Calculated properties

r2SCAN gives monoclinic Pt$_6$Ba$_2$SiSb [C2/m, no. 12] a Bader partial charge averaged over Ba sites of 1.39 e, a Bader partial charge averaged over Pt sites of -0.76 e, a Bader partial charge averaged over Si sites of 1.34 e and a Bader partial charge averaged over Sb sites of 0.43 e.

r2SCAN gives rhombohedral ErNaO$_2$ [R$\bar{3}$m, no. 166] a Bader partial charge averaged over Na sites of 0.86 e, a Bader partial charge averaged over Er sites of 2.11 e and a Bader partial charge averaged over O sites of -1.48 e.

r2SCAN gives MgZrTeO6 [P-31c] a Bader partial charge averaged over Mg sites of 1.79 e, a Bader partial charge averaged over Zr sites of 2.69 e, a Bader partial charge averaged over Te sites of 3.43 e and a Bader partial charge averaged over O sites of -1.32 e.

r2SCAN predicts that orthorhombic SnAlSc$_4$N [Cmcm, no. 63] has a Bader partial charge averaged over Sc sites of 1.50 e, a Bader partial charge averaged over Al sites of -1.96 e, a Bader partial charge averaged over Sn sites of -2.05 e and a Bader partial charge averaged over N sites of -1.99 e.

r2SCAN gives CoNi2PdN [P4/mmm] a Bader partial charge averaged over Co sites of 0.74 e, a Bader partial charge averaged over Ni sites of 0.50 e, a Bader partial charge averaged over Pd sites of -0.44 e and a Bader partial charge averaged over N sites of -1.30 e.

r2SCAN+rVV10 predicts that monoclinic ordered Rb$_{0.5}$K$_{1.5}$CuP [Pm, no. 6] has a Bader partial charge averaged over Rb sites of 0.71 e, a Bader partial charge averaged over K sites of 0.74 e, a Bader partial charge averaged over Cu sites of -0.11 e and a Bader partial charge averaged over P sites of -1.36 e.

r2SCAN gives hexagonal Fe$_3$Nb$_2$Si [P6$_3$/mmc, no. 194] a Bader partial charge averaged over Nb sites of 0.91 e, a Bader partial charge averaged over Fe sites of -0.36 e and a Bader partial charge averaged over Si sites of -0.74 e.

r2SCAN gives tetragonal Rh$_9$FeSc$_2$ [P4/mmm, no. 123] a Bader partial charge averaged over Sc sites of 1.61 e, a Bader partial charge averaged over Fe sites of 0.80 e and a Bader partial charge averaged over Rh sites of -0.45 e.

r2SCAN+rVV10 gives monoclinic lithium bisulfate [P2$_1$/c, no. 14] a Bader partial charge averaged over Li sites of 0.91 e, a Bader partial charge averaged over H sites of 0.66 e, a Bader partial charge averaged over S sites of 4.10 e and a Bader partial charge averaged over O sites of -1.42 e.

r2SCAN gives orthorhombic SnZn$_5$Zr$_6$ [Immm, no. 71] a Bader partial charge averaged over Zr sites of 1.00 e, a Bader partial charge averaged over Zn sites of -0.95 e and a Bader partial charge averaged over Sn sites of -1.27 e.

r2SCAN+rVV10 gives monoclinic In$_2$Sr$_3$P$_4$ [C2/c, no. 15] a Bader partial charge averaged over Sr sites of 1.46 e, a Bader partial charge averaged over In sites of 0.82 e and a Bader partial charge averaged over P sites of -1.50 e.

r2SCAN+rVV10 gives monoclinic U$_2$InTl$_3$Se$_6$ [C2/m, no. 12] a Bader partial charge averaged over Tl sites of 0.54 e, a Bader partial charge averaged over In sites of 1.07 e, a Bader partial charge averaged over U sites of 1.84 e and a Bader partial charge averaged over Se sites of -1.07 e.

r2SCAN gives hexagonal BeNaKH$_4$ [P6$_3$, no. 173] a Bader partial charge averaged over K sites of 0.82 e, a Bader partial charge averaged over Na sites of 0.85 e, a Bader partial charge averaged over Be sites of 1.61 e and a Bader partial charge averaged over H sites of -0.82 e.

r2SCAN+rVV10 gives tetragonal CuLi$_2$RbSe$_2$ [I4/mmm, no. 139] a Bader partial charge averaged over Rb sites of 0.79 e, a Bader partial charge averaged over Li sites of 0.88 e, a Bader partial charge averaged over Cu sites of 0.13 e and a Bader partial charge averaged over Se sites of -1.34 e.

r2SCAN+U+rVV10 predicts that tetragonal WTl$_2$Br$_6$ [I4/m, no. 87] has a Bader partial charge averaged over Tl sites of 0.73 e, a Bader partial charge averaged over W sites of 1.83 e and a Bader partial charge averaged over Br sites of -0.55 e.

r2SCAN predicts that orthorhombic Zn$_5$Co$_6$V [Cmmm, no. 65] has a Bader partial charge averaged over V sites of 1.02 e, a Bader partial charge averaged over Co sites of -0.25 e and a Bader partial charge averaged over Zn sites of 0.10 e.

r2SCAN predicts that orthorhombic Al$_3$Cu$_2$NiZr$_2$Hf [Amm2, no. 38] has a Bader partial charge averaged over Hf sites of 1.47 e, a Bader partial charge averaged over Zr sites of 1.47 e, a Bader partial charge averaged over Ni sites of -2.97 e, a Bader partial charge averaged over Cu sites of -2.24 e and a Bader partial charge averaged over Al sites of 1.02 e.

r2SCAN+U+rVV10 predicts that monoclinic MnPbNaCl$_6$ [C2, no. 5] has a Bader partial charge averaged over Na sites of 0.88 e, a Bader partial charge averaged over Pb sites of 1.38 e, a Bader partial charge averaged over Mn sites of 1.61 e and a Bader partial charge averaged over Cl sites of -0.64 e.

r2SCAN gives SrCuGa3 [I4mm] a Bader partial charge averaged over Sr sites of 1.35 e, a Bader partial charge averaged over Cu sites of -0.54 e and a Bader partial charge averaged over Ga sites of -0.27 e.

r2SCAN+rVV10 gives monoclinic ordered NaI$_{0.75}$Br$_{0.25}$ [P2/c, no. 13] a Bader partial charge averaged over Na sites of 0.87 e, a Bader partial charge averaged over I sites of -0.86 e and a Bader partial charge averaged over Br sites of -0.89 e.

r2SCAN+rVV10 gives Na2TlAgBr6 [R3] a Bader partial charge averaged over Na sites of 0.87 e, a Bader partial charge averaged over Tl sites of 1.12 e, a Bader partial charge averaged over Ag sites of 0.57 e and a Bader partial charge averaged over Br sites of -0.57 e.

r2SCAN+rVV10 gives CsYCuBr5 [C2/c] a Bader partial charge averaged over Cs sites of 0.85 e, a Bader partial charge averaged over Y sites of 2.08 e, a Bader partial charge averaged over Cu sites of 0.57 e and a Bader partial charge averaged over Br sites of -0.70 e.

r2SCAN gives tetragonal Zn$_4$Cu$_8$Sc [I4/mmm, no. 139] a Bader partial charge averaged over Sc sites of 1.66 e, a Bader partial charge averaged over Cu sites of -0.21 e and a Bader partial charge averaged over Zn sites of 0.00 e.

r2SCAN predicts that orthorhombic GaAuCa [Imm2, no. 44] has a Bader partial charge averaged over Ca sites of 1.42 e, a Bader partial charge averaged over Au sites of -1.25 e and a Bader partial charge averaged over Ga sites of -0.17 e.

r2SCAN predicts that orthorhombic InCdAuCa [Cmc2$_1$, no. 36] has a Bader partial charge averaged over Ca sites of 1.40 e, a Bader partial charge averaged over Au sites of -1.28 e, a Bader partial charge averaged over Cd sites of -0.09 e and a Bader partial charge averaged over In sites of -0.03 e.

r2SCAN gives Ti6Os7Al16 [Fm-3m] a Bader partial charge averaged over Ti sites of 1.27 e, a Bader partial charge averaged over Os sites of -5.19 e and a Bader partial charge averaged over Al sites of 1.80 e.

r2SCAN predicts that hexagonal Zn$_3$RhSc$_3$Ge$_2$ [P$\bar{6}$2m, no. 189] has a Bader partial charge averaged over Sc sites of 1.56 e, a Bader partial charge averaged over Rh sites of -1.44 e, a Bader partial charge averaged over Zn sites of -0.05 e and a Bader partial charge averaged over Ge sites of -1.53 e.

r2SCAN gives monoclinic ZnAu$_5$Ag$_6$ [C2/m, no. 12] a Bader partial charge averaged over Ag sites of 0.12 e, a Bader partial charge averaged over Au sites of -0.25 e and a Bader partial charge averaged over Zn sites of 0.56 e.

r2SCAN predicts that RbCdB3O6 [C2/c] has a Bader partial charge averaged over Rb sites of 0.89 e, a Bader partial charge averaged over Cd sites of 1.39 e, a Bader partial charge averaged over B sites of 2.41 e and a Bader partial charge averaged over O sites of -1.59 e.

r2SCAN gives orthorhombic AuAg$_6$Mg$_5$ [Immm, no. 71] a Bader partial charge averaged over Mg sites of 1.56 e, a Bader partial charge averaged over Ag sites of -1.16 e and a Bader partial charge averaged over Au sites of -0.85 e.

r2SCAN gives monoclinic AsIO$_5$ [Cc, no. 9] a Bader partial charge averaged over As sites of 2.86 e, a Bader partial charge averaged over I sites of 2.81 e and a Bader partial charge averaged over O sites of -1.13 e.

r2SCAN gives Rb2TlGaF6 [Fm-3m] a Bader partial charge averaged over Rb sites of 0.92 e, a Bader partial charge averaged over Tl sites of 0.89 e, a Bader partial charge averaged over Ga sites of 2.18 e and a Bader partial charge averaged over F sites of -0.82 e.